Nb3Mo3PbGe in R3, +2% uniaxial strain along [0001]
functional: LDA
density of states within about 0.2 eV of the Fermi level: 0.458 states/eV per atom

ScRhPtSn in I-4m2
functional: LDA
remark: doubtful: the average over energy may be far from the value at the Fermi level itself, and can even change the other way
density of states within about 0.2 eV of the Fermi level: 0.474 states/eV per atom

Ti3S2Te4 in P3m1
functional: r2SCAN+rVV10
density of states within about 0.2 eV of the Fermi level: 0.405 states/eV per atom

AuPbSb in F-43m, fixed AuSnSb cell
functional: HSE06
density of states within about 0.2 eV of the Fermi level: 0.180 states/eV per atom
mean Fermi velocity: 8.146 10⁵ m/s

Mg3InSn4 in Pmmm
functional: PBEsol
density of states within about 0.2 eV of the Fermi level: 0.443 states/eV per atom

Rh5Ni in P-3m1
functional: PBEsol+SOC
density of states within about 0.2 eV of the Fermi level: 1.431 states/eV per atom
largest spin moment on one atom: 0.465 μB
largest orbital moment on one atom, in size: 0.050 μB

Co3P4 in Immm
functional: PBEsol
density of states within about 0.2 eV of the Fermi level: 0.688 states/eV per atom

Sr2Cu3O5 in Immm, [010], [001] shear strain component = +0.75%
functional: r²SCAN
density of states within about 0.2 eV of the Fermi level: 0.386 states/eV per atom
energy relative to the unstrained cell: 0.169 meV/atom
shear stress: 0.592 GPa

TiVAl in I4mm, fixed CoVAl cell
functional: PBEsol
density of states within about 0.2 eV of the Fermi level: 1.341 states/eV per atom
mean Fermi velocity: 1.898 10⁵ m/s
spin polarisation near the Fermi level: 10.67 %
largest spin moment on one atom: 0.153 μB

La4NbAs2Te in P2/m
functional: PBEsol
density of states within about 0.2 eV of the Fermi level: 1.157 states/eV per atom
shear modulus (Hill average): 25.12 GPa
Young's modulus (Hill average): 66.13 GPa
Poisson's ratio (Hill average): 0.316
longitudinal speed of sound in a polycrystal: 3.779 km/s
transverse speed of sound in a polycrystal: 1.960 km/s

SrCu in R-3m, +1.5% biaxial strain in the (0001) plane, other dimensions held
functional: PBEsol
density of states within about 0.2 eV of the Fermi level: 0.570 states/eV per atom
mean Fermi velocity: 4.843 10⁵ m/s
energy relative to the unstrained cell: 2.391 meV/atom
mean in-plane stress, positive in tension: 1.145 GPa

rocksalt tantalum(IV) carbide, +1.6% strain applied along the [110] axis
functional: HSE06
density of states within about 0.2 eV of the Fermi level: 0.253 states/eV per atom
mean Fermi velocity: 11.80 10⁵ m/s
energy relative to the unstrained cell: 4.533 meV/atom
uniaxial stress, positive in tension: 8.256 GPa

molybdenum mononitride in P63/mmc, [0001], [11-20] shear strain component = +3%
functional: PBEsol
density of states within about 0.2 eV of the Fermi level: 0.387 states/eV per atom
energy relative to the unstrained cell: 6.560 meV/atom
shear stress: 7.138 GPa

Ca3Y in Cmmm, at 8 GPa
functional: TPSS
density of states within about 0.2 eV of the Fermi level: 1.460 states/eV per atom
mean Fermi velocity: 1.692 10⁵ m/s

FeCo3Pt in P21/m
functional: PBEsol
density of states within about 0.2 eV of the Fermi level: 0.948 states/eV per atom
spin polarisation near the Fermi level: -56.90 %
largest spin moment on one atom: 2.675 μB

Hg4CdS3Se2 in R3m, fixed Pb4CdS3Se2 cell
functional: PBEsol
density of states within about 0.2 eV of the Fermi level: 0.046 states/eV per atom

Au2Pb3 in P63/mmc, +0.5% biaxial strain in the (0001) plane
functional: LAK
density of states within about 0.2 eV of the Fermi level: 0.477 states/eV per atom

VMoNi8 in P4/m, +1.6% strain applied along the [100] axis
functional: r²SCAN
density of states within about 0.2 eV of the Fermi level: 1.099 states/eV per atom
energy relative to the unstrained cell: 1.489 meV/atom
uniaxial stress, positive in tension: 2.868 GPa

TaNbPd4 in Cmmm, +1% biaxial strain in the (001) plane
functional: HSEsol
density of states within about 0.2 eV of the Fermi level: 0.347 states/eV per atom
energy relative to the unstrained cell: 4.399 meV/atom
mean in-plane stress, positive in tension: 4.530 GPa

TbCuAs2 in P4/nmm, (001) in-plane biaxial strain of -0.75%
functional: r²SCAN
density of states within about 0.2 eV of the Fermi level: 1.222 states/eV per atom
spin polarisation near the Fermi level: -82.26 %
largest spin moment on one atom: 5.993 μB
energy relative to the unstrained cell: 1.259 meV/atom
mean in-plane stress, positive in tension: -1.415 GPa

Nb3Cr5 in Cmmm, fixed V3Cr5 cell
functional: MGGAC
density of states within about 0.2 eV of the Fermi level: 0.634 states/eV per atom

Ti3WCu2 in P4/mmm
functional: PBEsol
density of states within about 0.2 eV of the Fermi level: 1.190 states/eV per atom
shear modulus (Hill average): 50.35 GPa
Young's modulus (Hill average): 136.4 GPa
elastic constant C11: 213.7 GPa
elastic constant C12: 142.1 GPa
elastic constant C13: 133.6 GPa

Pb2Sn2MgS5 in R3m, at 2 GPa
functional: r²SCAN
density of states within about 0.2 eV of the Fermi level: 0.016 states/eV per atom

NbMoTe4 in Amm2, +1.6% uniaxial strain along [100], other dimensions held
functional: r2SCAN+rVV10
density of states within about 0.2 eV of the Fermi level: 0.527 states/eV per atom
energy relative to the unstrained cell: 2.288 meV/atom
uniaxial stress, positive in tension: 1.834 GPa

V2Pt3Zn in P4/mmm, (110) in-plane biaxial strain of -0.8%
functional: PBEsol
density of states within about 0.2 eV of the Fermi level: 0.588 states/eV per atom
energy relative to the unstrained cell: 2.174 meV/atom
mean in-plane stress, positive in tension: -2.708 GPa

Co7Al in Fm-3m, (001) in-plane biaxial strain of -0.8%
functional: v2-sregTM
density of states within about 0.2 eV of the Fermi level: 0.676 states/eV per atom
spin polarisation near the Fermi level: -40.55 %
largest spin moment on one atom: 1.652 μB

PbNbO3 in Pm-3m
functional: r2SCAN+rVV10
density of states within about 0.2 eV of the Fermi level: 0.395 states/eV per atom

IrRu8 in I4/mmm
functional: optB88-vdW
density of states within about 0.2 eV of the Fermi level: 1.062 states/eV per atom

Ta3MoN2 in P3m1, (0001) in-plane biaxial strain of -1.5%
functional: PBEsol
density of states within about 0.2 eV of the Fermi level: 0.496 states/eV per atom
energy relative to the unstrained cell: 5.435 meV/atom
mean in-plane stress, positive in tension: -4.309 GPa

MoZn in I4/mmm, -2% biaxial strain in the (100) plane
functional: HSE06
density of states within about 0.2 eV of the Fermi level: 0.249 states/eV per atom
energy relative to the unstrained cell: 13.07 meV/atom
mean in-plane stress, positive in tension: -7.347 GPa

Hf4MoWPb2 in P4/mmm, (100) in-plane biaxial strain of +3%
functional: LAK
density of states within about 0.2 eV of the Fermi level: 0.433 states/eV per atom

Fe4CoPd2Ni in I4/mmm, +2.4% biaxial strain in the (001) plane
functional: HSE06
density of states within about 0.2 eV of the Fermi level: 0.358 states/eV per atom
spin polarisation near the Fermi level: -53.13 %
largest spin moment on one atom: 3.320 μB